Within r2SCAN, KIBr2 [P63/mmc] is found to have a density of 2.771 g/cm³, a mean distance to the nearest neighbour of 2.877 Å, a lattice constant a of 5.238 Å, a lattice constant c of 16.44 Å and a mean distance from the K site to its 6 nearest neighbours of 3.325 Å. MnFeAl [Fmm2] was studied in PBEsol (remark: doubtful: the cell and its end members may not have kept one structure), where its energy of mixing from Mn2Al and Fe2Al in the I4/mmm structure equals 24.05 meV/atom. Within optB88-vdW, Al3NP2 [P3m1] (at 10 GPa) is found to have a volume of 16.0 Å³ per atom. CdI2-type hafnium diselenide (at 1.5 GPa) was studied in PET-OMat-S+D3(BJ) (machine-learned potential) (remark: without LO-TO splitting), where its top optical phonon equals 225 cm⁻¹. Within rVV10, HfSn4S6Se4 [P3m1] is found to have an energy of formation of -0.61 eV per atom. CuAg [P-3m1] was studied in r2SCAN, where its density equals 9.748 g/cm³, its mean distance to the nearest neighbour equals 2.605 Å, its lattice constant a equals 2.766 Å, its lattice constant c equals 8.816 Å and its mean distance from the Cu site to its 12 nearest neighbours equals 2.685 Å. In experiments on CuAg (amorphous), the density is 9.75 g/cm³ (metallic glass). SrAu2PdGe [Imm2] was studied in PET-MAD-S 1.6 (machine-learned potential) (remark: doubtful: it relaxed to a cell whose proportions differ from the given one's by over 8%), where its volume equals 21.4 Å³ per atom. Within HISS+SOC, Al8P4As3Sb [P3m1] is found to have a volume of 22.2 Å³ per atom.